Computed values

* monoclinic indium gallium zinc oxide InGaZnO4 (space group P2/m), pair made of a vacancy on the Zn sublattice and Si substituting for Ga, Ga and Zn ordered in rows, charge 0, spin 1/2, about C1 symmetry, nucleus: Ga with 4 O at 1.83 to 1.88 Å, 2.45 Å from the atom with the most spin: HSE06 (remark: this charge is never the stable one; the isotropic part lacks core polarization) Fermi contact term for ⁶⁹Ga -51.2 MHz, axial hyperfine coupling constant b of ⁶⁹Ga (with A∥ = a + 2b) 0.94 MHz